Simulation summary

Compound	Space group	Method	Computed bandgap [eV]
rhombohedral Pb$_2$Rb$_2$AsP	R3m, no. 160	GW (G0W0@PBE)	0.52